First-principles data

According to r²SCAN, a neutral copper vacancy defect (Vac_{Cu}) in enargite-type Cu3PS4 has a net magnetic moment of the vacancy supercell relative to the pristine supercell of 0.00 Bohr magnetons.
According to r²SCAN, a neutral O vacancy in SrRu2O6 (P-31m) has a net magnetic moment of the vacancy supercell relative to the pristine supercell of 0.00 Bohr magnetons.
At the r2SCANh level, a neutral oxygen vacancy defect (Vac_{O}) in Sc3AlO6 (R-3, #148) shows a net magnetic moment of the vacancy supercell relative to the pristine supercell of 0.00 Bohr magnetons.
At the r2SCAN+rVV10 level, a neutral selenium vacancy defect (Vac_{Se}) in NaIn3As2Se2 (P-4m2, #115) shows a net magnetic moment of the vacancy supercell relative to the pristine supercell of 0.00 Bohr magnetons.
According to r2SCAN+rVV10, a neutral sulfur vacancy defect (Vac_{S}) in CdIn2S4 (I-4, #82) has a net magnetic moment of the vacancy supercell relative to the pristine supercell of 0.00 Bohr magnetons.
At the r2SCAN+rVV10 level, a neutral cadmium vacancy defect (Vac_{Cd}) in ordered CdSnAs0.5P1.5 (C2, #5) (remark: unsure) shows a net magnetic moment of the vacancy supercell relative to the pristine supercell of 0.00 Bohr magnetons.
According to r2SCAN+rVV10, a neutral cadmium vacancy defect (Vac_{Cd}) in HgCd2Te3 (P3m1, #156) has a net magnetic moment of the vacancy supercell relative to the pristine supercell of 0.00 Bohr magnetons.
At the r²SCAN level, a neutral Ni vacancy in Fe5Ni4 (I4/mmm) shows a net magnetic moment of the vacancy supercell relative to the pristine supercell of -0.25 Bohr magnetons.
At the r²SCAN level, a neutral Zn vacancy in TiRh3Zn2 (Cmmm) shows a net magnetic moment of the vacancy supercell relative to the pristine supercell of 0.00 Bohr magnetons.
At the r²SCAN level, a neutral silver vacancy defect (Vac_{Ag}) in AgCd2GaS4 (Pmn2_1, #31) shows a net magnetic moment of the vacancy supercell relative to the pristine supercell of 0.00 Bohr magnetons.
According to r²SCAN, a neutral nitrogen vacancy defect (Vac_{N}) in LuZrCN (P4/mmm, #123) has a net magnetic moment of the vacancy supercell relative to the pristine supercell of 0.00 Bohr magnetons.
According to r²SCAN, a neutral nitrogen vacancy defect (Va_{N}) in Mg2VN3 (Cc, #9) has a net magnetic moment of the vacancy supercell relative to the pristine supercell of 1 Bohr magnetons.